Calculated properties

Q: What does hybrid DFT (HSE06) give for KLiAgCl3 in #11?
A: The calculated band gap is 4.35 eV.

Q: What does hybrid DFT (HSE06) give for CsRbPtF6 in #163?
A: The calculated band gap is 5.08 eV.

Q: What does hybrid DFT (HSE06) give for CsCaScF6 in Imma?
A: The calculated band gap is 8.37 eV.

Task: estimate the hybrid DFT (HSE06) result for VIrGe in #187.
Answer: calculated band gap 0.00 eV

Task: estimate the DFT (r2SCAN) result for CsPdRhF6 in Imma.
Answer: calculated band gap 1.46 eV

Task: estimate the hybrid DFT (HSE06) result for gold(I) sulfide in #224.
Answer: calculated band gap 2.89 eV

Task: estimate the hybrid DFT (HSE06) result for CsCuOsBr6 in #149.
Answer: calculated band gap 0.67 eV

Task: estimate the r²SCAN+rVV10 result for KCuSbCl6 in #1.
Answer: calculated band gap 1.10 eV

Q: What does hybrid DFT (HSE06) give for PdPt4S8 in #166?
A: The calculated band gap is 0.00 eV.

Q: What does hybrid DFT (HSE06) give for Rb3NdBi2Se6 in #12 (remark: 4f levels left out)?
A: The calculated band gap is 2.56 eV.

Q: What does hybrid DFT (HSE06) give for SrMnZrN3 in #11?
A: The calculated band gap is 1.21 eV.

Q: What does hybrid DFT (HSE06) give for LiPu2Nb3N6 in C2/m?
A: The calculated band gap is 0.00 eV.

Task: estimate the hybrid DFT (HSE06) result for C7H3KN2O6 in #15.
Answer: calculated band gap 3.31 eV

Task: estimate the hybrid DFT (HSE06) result for RbKIn2Cl8 in #82.
Answer: calculated band gap 5.05 eV

Q: What does hybrid DFT (HSE06) give for K2Hg3IrO6 in #12?
A: The calculated band gap is 0.63 eV.

Task: estimate the DFT (r2SCAN) result for Sr2CaPdPt8 in R-3m.
Answer: calculated band gap 0.00 eV

Task: estimate the hybrid DFT (HSE06) result for antimony pentachloride in #194.
Answer: calculated band gap 2.85 eV

Q: What does hybrid DFT (HSE06) give for Na2SiAs2 in #72?
A: The calculated band gap is 1.29 eV.

Q: What does hybrid DFT (HSE06) give for MgCdTe2 in #31?
A: The calculated band gap is 2.35 eV.

Task: estimate the r²SCAN+rVV10 result for C8H22Br2Si3 in #15.
Answer: calculated band gap 4.07 eV

Q: What does r²SCAN+U give for TmFe2O4 in #12 (remark: 4f levels left out)?
A: The calculated band gap is 0.00 eV.

Task: estimate the DFT (r2SCAN) result for ScHSe in #187.
Answer: calculated band gap 1.07 eV

Q: What does hybrid DFT (HSE06) give for Ca2AgWO6 in #1?
A: The calculated band gap is 1.85 eV.

Task: estimate the hybrid DFT (HSE06) result for TbDyS2Cl2 in Pmm2 (remark: 4f levels left out).
Answer: calculated band gap 3.77 eV